formula, space group, case, functional, remark, isotropic ⁹⁵Mo hyperfine coupling a [MHz], anisotropic ⁹⁵Mo hyperfine constant b (A∥ = a + 2b) [MHz]
wurtzite AlN, P63mc, "Mo on Al's site, charge +1, spin 1, about C3v symmetry, nucleus: Mo with 4 N at 1.96 to 2.06 Å, part of the defect and with the most spin", HSE, "transition-metal guests' couplings missed their lab check; the orbital term is left out, and may be large", 73.8, -8.94